Computed values

Ag7AuCd2Sb [Cm] by hybrid DFT (HSE06) (remark: doubtful: it includes the strain energy of another functional's geometry) => formation energy from the elements -0.1 eV per atom
Ti5Sn3 [P6_3/mcm] by TPSS (remark: doubtful: it includes the strain energy of another functional's geometry) => formation energy from the elements -0.4 eV per atom
TaTiSn2Se8 [C2/m] by PET-OMat-S (machine-learned potential) => formation energy from the elements -0.6 eV per atom
Pt2CoAl2 [I4/mmm] by AM05 (remark: doubtful: it includes the strain energy of another functional's geometry) => formation energy from the elements -0.5 eV per atom